Computed values

Crystal & Case & Method & Remark & Initial-state Ga 1s core-level shift (CLS) from the mean Ga binding energy in the defect-free film [eV] & Defect-induced initial-state shift in the Ga 1s binding energy of the same atom [eV] \\
\hline
amorphous ternary oxide containing indium and gallium in a mole ratio of 2 to 1 & Ga atom (neighbours O at 1.83, 1.85, 1.88 and 1.88 Å; nearest metal Ga at 2.87 Å; 2.8 Å from the defect) at interstitial H (charge +1; as a hydroxyl; nearest metals Ga at 2.4 Å, In at 2.7 Å, Ga at 2.8 Å, Ga at 3.0 Å and In at 3.2 Å) & r2SCAN meta-GGA & not checked against measurements; a learned potential made the glass; without the cell's charged background, about 0.2 eV higher per unit of positive charge; with the core hole its sign may differ & 0.13 & 0.17 \\
amorphous ternary oxide containing indium and gallium in a mole ratio of 1 to 1 & Ga atom (bonded to 4 O; 2.70 Å from the defect) at interstitial H (charge -1; as H on metal; nearest metals Ga at 1.7 Å, In at 2.0 Å, Ga at 2.7 Å, In at 3.3 Å and In at 3.3 Å) & r2SCAN meta-GGA & not checked against measurements; a learned potential made the glass; usually not the lowest form at this charge; without the cell's charged background, about 0.2 eV higher per unit of positive charge; with the core hole its sign may differ & -0.02 & -0.14 \\
amorphous ternary oxide containing indium and gallium in a mole ratio of 3 to 1 & Ga atom (bonded to 5 O; 3.25 Å from the defect) at interstitial H (charge -1; as a hydroxyl; nearest metals In at 2.6 Å, In at 2.7 Å, In at 2.8 Å, In at 2.9 Å and In at 3.1 Å) & r2SCAN meta-GGA & not checked against measurements; a learned potential made the glass; it may ionize in a larger cell; metals trap two of the electrons, and in HSE06 such forms are almost never as stable as charge +1; without the cell's charged background, about 0.2 eV higher per unit of positive charge; with the core hole its sign may differ & 0.02 & -0.01 \\
amorphous InGaZnO₄ with a low mass density of 4.75 g cm⁻³ & Ga atom (bonded to 4 O; 3.66 Å from the defect) at interstitial H (charge -1; as H on metal; nearest metals In at 1.8 Å, Ga at 3.0 Å, Ga at 3.0 Å, In at 3.0 Å and Zn at 3.1 Å) & r2SCAN meta-GGA & not checked against measurements; a learned potential made the glass; usually not the lowest form at this charge; without the cell's charged background, about 0.2 eV higher per unit of positive charge; with the core hole its sign may differ & -0.05 & -0.20 \\
a-In–Ga–Zn–O with cation ratio In:Ga:Zn = 1:2:1 & Ga atom (bonded to 4 O; 2.83 Å from the defect) at an O vacancy holding one H (charge +1; as H on metal; the missing O was bonded to 1 In, 1 Ga and 1 Zn; nearest metals Ga at 1.8 Å, In at 2.1 Å, Zn at 2.5 Å, Ga at 2.8 Å and Zn at 3.4 Å) & r2SCAN meta-GGA & not checked against measurements; a learned potential made the glass; without the cell's charged background, about 0.2 eV higher per unit of positive charge; with the core hole its sign may differ & 0.09 & 0.02 \\
amorphous In-Ga oxide (In:Ga = 1:5) & Ga atom (bonded to 5 O; 3.88 Å from the defect) at interstitial H (charge -1; as H on metal; nearest metals Ga at 1.7 Å, In at 2.0 Å, Ga at 3.1 Å, Ga at 3.2 Å and Ga at 3.2 Å) & r2SCAN meta-GGA & not checked against measurements; a learned potential made the glass; usually not the lowest form at this charge; includes a lasting rearrangement of the glass; without the cell's charged background, about 0.2 eV higher per unit of positive charge; with the core hole its sign may differ & -0.50 & -0.13 \\
amorphous ternary oxide containing gallium and zinc in a mole ratio of 5 to 1 & Ga atom (bonded to 4 O; 3.60 Å from the defect) at interstitial H (charge -1; as H on metal; nearest metals Ga at 1.6 Å, Ga at 2.5 Å, Ga at 2.8 Å, Ga at 3.0 Å and Ga at 3.3 Å) & r2SCAN meta-GGA & not checked against measurements; a learned potential made the glass; usually not the lowest form at this charge; without the cell's charged background, about 0.2 eV higher per unit of positive charge; with the core hole its sign may differ & -0.24 & 0.03 \\
a-In–Ga–Zn–O with cation ratio In:Ga:Zn = 1:3:2 & Ga atom (bonded to 4 O; 3.62 Å from the defect) at interstitial H (charge -1; as a hydroxyl; nearest metals Zn at 2.4 Å, In at 2.7 Å, Ga at 2.7 Å, Zn at 2.7 Å and In at 2.8 Å) & r2SCAN meta-GGA & not checked against measurements; a learned potential made the glass; metals trap two of the electrons, and in HSE06 such forms are almost never as stable as charge +1; includes a lasting rearrangement of the glass; without the cell's charged background, about 0.2 eV higher per unit of positive charge; with the core hole its sign may differ & -0.04 & -0.16 \\
amorphous ternary oxide containing gallium and zinc in a mole ratio of 1 to 2 & Ga atom (with a share of the trapped electrons; neighbours O at 1.83, 1.90 and 1.91 Å; nearest metal Ga at 2.46 Å; 1.74 Å from the defect) at an O vacancy holding one H (charge -1; as H on metal; the missing O was bonded to 2 Ga and 1 Zn; nearest metals Ga at 1.6 Å, Ga at 1.7 Å, Zn at 2.1 Å, Zn at 2.6 Å and Zn at 3.5 Å) & r2SCAN meta-GGA & not checked against measurements; a learned potential made the glass; metals trap two of the electrons, and in HSE06 such forms are almost never as stable as charge +1; without the cell's charged background, about 0.2 eV higher per unit of positive charge; with the core hole its sign may differ & -0.17 & 0.06 \\
amorphous Ga-Zn oxide (Ga:Zn = 1:1) & Ga atom (bonded to 4 O; 3.67 Å from the defect) at an O vacancy (charge +2; the missing O was bonded to 1 Ga and 3 Zn; nearest metals Ga at 2.1 Å, Zn at 2.2 Å, Zn at 2.2 Å, Zn at 2.2 Å and Ga at 3.0 Å) & r2SCAN meta-GGA & not checked against measurements; a learned potential made the glass; includes a lasting rearrangement of the glass; without the cell's charged background, about 0.2 eV higher per unit of positive charge; with the core hole its sign may differ & 0.00 & 0.03 \\
a-In–Ga–Zn–O with cation ratio In:Ga:Zn = 1:3:6 & Ga atom (bonded to 4 O; 3.25 Å from the defect) at an O vacancy holding one H (charge -1; as H on metal; the missing O was bonded to 1 In, 1 Ga and 1 Zn; nearest metals Ga at 2.1 Å, Zn at 2.3 Å, Zn at 3.1 Å, In at 3.4 Å and Zn at 3.5 Å) & r2SCAN meta-GGA & not checked against measurements; a learned potential made the glass; it may ionize in a larger cell; metals trap two of the electrons, and in HSE06 such forms are almost never as stable as charge +1; without the cell's charged background, about 0.2 eV higher per unit of positive charge; with the core hole its sign may differ & -0.53 & -0.04 \\
a-In–Ga–Zn–O with cation ratio In:Ga:Zn = 2:1:1 & Ga atom (bonded to 4 O; 3.76 Å from the defect) at interstitial H (charge -1; as H on metal; nearest metals Zn at 1.5 Å, Ga at 2.1 Å, In at 2.6 Å, In at 3.2 Å and Ga at 3.5 Å) & r2SCAN meta-GGA & not checked against measurements; a learned potential made the glass; usually not the lowest form at this charge; without the cell's charged background, about 0.2 eV higher per unit of positive charge; with the core hole its sign may differ & -0.04 & 0.00 \\
a-In–Ga–Zn–O with cation ratio In:Ga:Zn = 5:1:6 & Ga atom (bonded to 4 O; 2.91 Å from the defect) at an O vacancy (charge +2; the missing O was bonded to 1 In, 1 Ga and 2 Zn; nearest metals In at 2.2 Å, Zn at 2.6 Å, Zn at 2.8 Å, Ga at 2.9 Å and Zn at 3.0 Å) & r2SCAN meta-GGA & not checked against measurements; a learned potential made the glass; the structure isn't a minimum in HSE06; without the cell's charged background, about 0.2 eV higher per unit of positive charge; with the core hole its sign may differ & 0.01 & 0.18 \\
a-In–Ga–Zn–O with cation ratio In:Ga:Zn = 2:1:2 & Ga atom (bonded to 4 O; 3.39 Å from the defect) at an O vacancy (charge +2; the missing O was bonded to 1 In, 1 Ga and 1 Zn; nearest metals Zn at 2.3 Å, Ga at 2.7 Å, In at 3.0 Å, In at 3.1 Å and Ga at 3.4 Å) & r2SCAN meta-GGA & not checked against measurements; a learned potential made the glass; without the cell's charged background, about 0.2 eV higher per unit of positive charge; with the core hole its sign may differ & 0.42 & 0.05 \\
a-In–Ga–Zn–O with cation ratio In:Ga:Zn = 5:1:3 & Ga atom (bonded to 4 O; 2.98 Å from the defect) at interstitial H (charge +1; as a hydroxyl; nearest metals Zn at 2.4 Å, In at 2.7 Å, Ga at 2.8 Å, In at 2.8 Å and Zn at 3.0 Å) & r2SCAN meta-GGA & not checked against measurements; a learned potential made the glass; without the cell's charged background, about 0.2 eV higher per unit of positive charge; with the core hole its sign may differ & -0.04 & 0.00 \\
amorphous ternary oxide containing indium and gallium in a mole ratio of 1 to 2 & Ga atom (bonded to 4 O and 1 H; to 5 O without the defect; 1.91 Å from the defect) at an O vacancy holding two H (charge 0; as two H on metals; the missing O was bonded to 4 Ga; nearest metals Ga at 1.6 Å, Ga at 2.1 Å, Ga at 2.3 Å, Ga at 2.3 Å and Ga at 3.2 Å) & r2SCAN meta-GGA & not checked against measurements; a learned potential made the glass; with the core hole its sign may differ & 0.24 & 0.18 \\
a-In–Ga–Zn–O with cation ratio In:Ga:Zn = 1:4:1 & Ga atom (with a share of the trapped electrons; neighbours O at 1.87, 1.89 and 1.93 Å; nearest metal In at 2.60 Å; 3.46 Å from the defect) at interstitial H (charge -1; as a hydroxyl; nearest metals Ga at 2.4 Å, Ga at 2.4 Å, Ga at 2.5 Å, In at 2.7 Å and In at 2.9 Å) & r2SCAN meta-GGA & not checked against measurements; a learned potential made the glass; metals trap two of the electrons, and in HSE06 such forms are almost never as stable as charge +1; includes a lasting rearrangement of the glass; without the cell's charged background, about 0.2 eV higher per unit of positive charge; with the core hole its sign may differ & 0.12 & 0.00 \\
a-In–Ga–Zn–O with cation ratio In:Ga:Zn = 2:1:3 & Ga atom (bonded to 4 O; 3.34 Å from the defect) at interstitial H (charge +1; as a hydroxyl; nearest metals Ga at 2.4 Å, In at 2.6 Å, In at 2.7 Å, In at 2.8 Å and In at 3.1 Å) & r2SCAN meta-GGA & not checked against measurements; a learned potential made the glass; without the cell's charged background, about 0.2 eV higher per unit of positive charge; with the core hole its sign may differ & -0.05 & 0.13 \\
a-In–Ga–Zn–O with cation ratio In:Ga:Zn = 2:3:1 & Ga atom (neighbours O at 1.87, 1.89, 1.92 and 2.00 Å; H at 1.68 Å; nearest metal Ga at 2.94 Å; 1.68 Å from the defect) at an O vacancy holding two H (charge +2; as one H on metal and a hydroxyl; the missing O was bonded to 1 In and 2 Ga; nearest metals Ga at 2.0 Å, In at 2.0 Å, Ga at 2.5 Å, Zn at 3.5 Å and Ga at 3.5 Å) & r2SCAN meta-GGA & not checked against measurements; a learned potential made the glass; without the cell's charged background, about 0.2 eV higher per unit of positive charge; with the core hole its sign may differ & -0.02 & 0.45 \\
amorphous Ga₂O₃ & Ga atom (with a share of the trapped electrons; neighbours O at 1.84, 1.89 and 1.94 Å; nearest metal Ga at 2.46 Å; 1.8 Å from the defect) at an O vacancy holding one H (charge -1; as H on metal; the missing O was bonded to 3 Ga; nearest metals Ga at 1.3 Å, Ga at 1.8 Å, Ga at 2.5 Å, Ga at 3.0 Å and Ga at 3.1 Å) & r2SCAN meta-GGA & not checked against measurements; a learned potential made the glass; metals trap two of the electrons, and in HSE06 such forms are almost never as stable as charge +1; without the cell's charged background, about 0.2 eV higher per unit of positive charge; with the core hole its sign may differ & 0.01 & -0.15 \\
a-In–Ga–Zn–O with cation ratio In:Ga:Zn = 3:1:2 & Ga atom (neighbours O at 1.83, 1.84 and 1.85 Å; H at 1.60 Å; nearest metal Ga at 3.10 Å; 1.6 Å from the defect) at an O vacancy holding two H (charge +2; as one H on metal and a hydroxyl; the missing O was bonded to 2 In and 1 Ga; nearest metals Ga at 1.8 Å, In at 2.2 Å, In at 2.4 Å, Ga at 3.4 Å and Zn at 3.5 Å) & r2SCAN meta-GGA & not checked against measurements; a learned potential made the glass; without the cell's charged background, about 0.2 eV higher per unit of positive charge; with the core hole its sign may differ & 0.64 & 0.56 \\
a-In–Ga–Zn–O with cation ratio In:Ga:Zn = 1:1:2 & Ga atom (bonded to 5 O; to 4 O without the defect; 2.50 Å from the defect) at interstitial H (charge -1; as a hydroxyl; nearest metals Zn at 2.3 Å, Zn at 2.3 Å, Ga at 2.5 Å, Ga at 2.8 Å and In at 3.0 Å) & r2SCAN meta-GGA & not checked against measurements; a learned potential made the glass; metals trap two of the electrons, and in HSE06 such forms are almost never as stable as charge +1; without the cell's charged background, about 0.2 eV higher per unit of positive charge; with the core hole its sign may differ & -0.35 & -0.34 \\
a-In–Ga–Zn–O with cation ratio In:Ga:Zn = 1:1:4 & Ga atom (bonded to 3 O and 1 H; to 4 O without the defect; 1.91 Å from the defect) at an O vacancy holding two H (charge +2; as one H on metal and a hydroxyl; the missing O was bonded to 2 Ga and 1 Zn; nearest metals Ga at 1.8 Å, Zn at 1.9 Å, Ga at 2.0 Å, Ga at 3.2 Å and Ga at 3.4 Å) & r2SCAN meta-GGA & not checked against measurements; a learned potential made the glass; without the cell's charged background, about 0.2 eV higher per unit of positive charge; with the core hole its sign may differ & 0.67 & 0.84 \\